According to transition-state theory on rev-vdW-DF2 with r2SCAN+rVV10's prefactor, a single Au atom adsorbed on monolayer 1T-ZrS$_{2}$ (remark: the same calculation in r2SCAN+rVV10 missed its lab check on barriers) has a hopping rate per path in the easiest direction at 25 °C of 1.3e+08 s⁻¹, a hopping rate per path in the easiest direction at 100 °C of 9e+08 s⁻¹, a hopping rate per path in the easiest direction at 250 °C of 8e+09 s⁻¹ and a hopping rate per path in the easiest direction at 400 °C of 2.7e+10 s⁻¹.

At the r2SCAN+rVV10 level, a C atom (bonded to 2 C, and to 2 Rh of the surface) of intact adsorbed dicobalt hexacarbonyl tert-butylacetylene on bare (111)-oriented rhodium surface (adsorbate coverage of 1.01 per nm²) (remark: partly dissociated, with a bond stretched by over 18%; at best metastable, as a reacted form is lower) shows a smallest bonded C–C distance of 1.40 Å, a longest C–C bond of 1.53 Å, a shortest C–Rh_surf bond distance of 2.02 Å, a longest C–Rh bond length to the surface of 2.21 Å and a height h above the top non-H atom of the adsorbate-free slab of 1.8 Å.

According to ωB97M-V//ωB97X-D3(BJ), the gas-phase dissociative electron attachment e⁻ + LaCp2(SiH3) → LaCp(SiH3)⁻ + Cp (remark: not checked against measurements; a ground state's spin is unsure; spin-contaminated) has a thermodynamic threshold energy at 0 K of 3.75 eV.

At the DFT-r2SCAN level, substitutional C on the Si site near the SiO$_{2}$/4H-SiC(11$\bar{2}$0) interface (interface 2, depth 2.1 Å into a-SiO$_{2}$, 4 oxygen neighbors) (remark: one site in one model; includes a wider rearrangement of the stack; its rebonding leaves an atom further out short of a bond; involves a charge that breaks a bond of the interface's own; not converged with the cell's size; its depth differs with its charge; the same calculation in HSE06 missed its lab check) shows an effective Hubbard correlation energy U of the defect at charge -1 of 0.86 eV.

According to DFT-HSE06, carbon on the oxygen site paired with scandium on the hafnium site in ordered Hf$_{0.5}$Zr$_{0.5}$O$_{2}$ [Pc] (polar orthorhombic phase, Hf and Zr in alternate (001) planes, charge 0, spin 1/2, on the O site with 2 Hf and 1 Zr at a mean 2.11 Å, about C1 symmetry, nucleus: O with 2 Hf at 2.13 to 2.18 Å and 2 Zr at 2.16 to 2.28 Å, 4.39 Å from the atom with the most spin) (remark: this charge is never the stable one) has a ¹⁷O A$_{iso}$ of -9.19 MHz, an electron–nuclear dipolar coupling constant T for ¹⁷O (A∥ = A$_{iso}$ + 2T) of -3.08 MHz, a ¹⁷O quadrupole coupling constant of -1.31 MHz, a quadrupolar asymmetry parameter η$_{Q}$ of 0.24, a N↑ − N↓ in the atom's Voronoi cell of 0.018 electrons and a site-projected net spin of s character (PAW sphere) of 0.001 electrons.

At the ωB97X-D3(BJ) level, the product complex for the gas-phase ligand-exchange reaction In(CH$_{3}$)$_{2}$F + Al(CH$_{3}$)$_{3}$ → In(CH$_{3}$)$_{3}$ + Al(CH$_{3}$)$_{2}$F (S = 0) shows an aluminum–fluorine distance for the bond that the reaction forms of 1.78 Å and a Mayer bond order of the Al–F bond formed in the reaction of 0.70.

At the DFT-HSE06 level, technetium on the tin site in rutile SnO$_{2}$ [P4$_{2}$/mnm] (energetically preferred configuration in each charge state) (remark: the supercell may bias an open shell's anisotropy; not checked against measurements) shows a change in defect formation energy at -1.5% volumetric strain under hydrostatic deformation, charge state 0 of -56 meV, a change in defect formation energy at +1.5% volumetric strain under hydrostatic deformation, charge state 0 of 55 meV, a change in defect formation energy at -2% biaxial strain in the (001) plane for charge state 0 of -94 meV, a change in defect formation energy at +2% biaxial strain in the (001) plane for charge state 0 of 90 meV, a strain-induced shift in formation energy for charge state q = 0, uniaxial stress along [100], ε = -1% of -10 meV and a strain-induced shift in formation energy for charge state q = 0, uniaxial stress along [100], ε = +1% of 9 meV.

According to rev-vdW-DF2, substitutional Pt replacing one Ti atom at a depth of 4.2 Å beneath the TiN(100) surface (remark: this method missed its lab check on pure metals) has a substitution energy E$_{sub}$ (Pt on the Ti site, elemental solid reference states) of 7.55 eV.

At the optB86b-vdW level, 6L MoS$_{2}$ (AbA BcB AbA BcB CaC BcB) (anion positions in capital letters, lowest atomic plane first) (remark: not checked against measurements; this method probably binds layers somewhat too strongly) shows an E$_{b}$ per interface of 25.23 meV/Å².

According to LAK on r2SCAN geometries, a Ga atom (bonded to 4 O at 1.87 to 1.93 Å) in amorphous Ga2O3 (defect-free, quenched sample 6) (remark: such values missed their lab check; a learned potential made the glass) has a gallium-71 quadrupolar coupling C_Q of -21.9 MHz.

At the LAK on r2SCAN geometries level, a Ga atom (bonded to 6 O at 1.92 to 2.09 Å) in a-In–Ga–Zn–O with cation ratio In:Ga:Zn = 2:3:1 (sample 4, generated by quenching, no defect introduced) (remark: such values missed their lab check; a learned potential made the glass) shows a gallium-71 quadrupolar coupling C_Q of -11.5 MHz.

According to HSE06 at r2SCAN's lattice, tantalum on the hafnium site paired with a hydrogen interstitial defect in o-HfO$_{2}$ [Pca2$_{1}$] (charge -3, C1 symmetry, local vibrational mode: the 2nd highest of 3) has a harmonic vibrational wavenumber of 1325 1/cm.